Computed values

Fe_4 cluster on the clean TiN(100) surface, lowest form found, unreacted with the surface / r2SCAN+rVV10 (remark: this method missed its lab check; its magnetic state differs between methods) / binding energy per atom against isolated adatoms (positive if bound) 0.81 eV / energy to detach one atom as an isolated adatom 1.78 eV / energy per atom relative to the bulk metal 1.49 eV / binding energy per atom against free atoms (positive if bound) 3.39 eV / energy to split into adsorbed clusters of 2 and 2 atoms 2.07 eV
Ag in Fm-3m, In-Rh pair (In on Ag's site and Rh on Ag's site), 108-site supercell, 2.74 Å apart, on lattice sites 2.90 Å apart, sharing 4 host neighbours / r2SCAN meta-GGA (remark: this method missed its lab check on indium's pairs in Cu and Ag) / binding energy (positive if they attract) 0.213 eV
gaseous MnOCl, name: chlorooxomanganese / ωB97M-V//ωB97X-D3(BJ) (remark: not checked against measurements; spin-contaminated) / vertical ionization energy 10.58 eV / vertical electron affinity 2.45 eV / adiabatic electron affinity 2.60 eV / anion vertical detachment energy 2.77 eV
a-InGaZnO (In:Ga:Zn = 10:1:1), O atom (bonded to 3 In and 1 Zn at 2.07 to 2.30 Å), defect-free, quenched sample 3 / r2SCAN meta-GGA (remark: such values missed their lab check; a learned potential made the glass) / quadrupole coupling C_Q of ¹⁷O 4.00 MHz / field-gradient asymmetry η 0.55